Calculated properties

When Rb2KAuO [P4/mmm] is calculated with PBEsol (remark: doubtful: the cell and its end members may not have kept one structure), the enthalpy of mixing ΔH$_{mix}$ from the Pm-3m end members K$_3$AuO and Rb$_3$AuO is 0.556 meV/atom.